Computed values

Within DFT (r2SCAN), TiNiAl₂ (space group Cmcm, orthorhombic) (at the lattice parameters of ScNiAl₂) is found to have a near-Fermi-level density of states (DOS, window half-width ≈ 0.2 eV) of 0.653 states/eV per atom. Sr₄Au₄As₃P (space group Imm2, orthorhombic) ((001)-plane biaxial strain: -1%) was studied in DFT-PBEsol (remark: without LO-TO splitting), where its top zone-centre optical mode equals 308 cm^-1.